According to hybrid DFT (HSE06), oxygen at an interstitial site near the junction of orthorhombic-phase Hf0.5Zr0.5O2(100) and amorphous SiO2 (host a-SiO2, depth from interface 1: 4.8 Å, bonded neighbors: 2 Si at q = 0, 2 Si at q = -2) (remark: one site in one model; the defect moves or rebonds away from this site; its depth differs with its charge; this method missed its lab check) has an E_t − E_V (0/-2, o-Hf0.5Zr0.5O2) of 3.21 eV, a thermodynamic (0/-2) charge-state transition level below the CB minimum of orthorhombic-phase Hf0.5Zr0.5O2 of 2.35 eV, a 0/-2 CTL referenced to the VBM of amorphous SiO2 of 3.81 eV and a thermodynamic transition level (0/-2), energy below the conduction band minimum of amorphous SiO2 of 3.66 eV.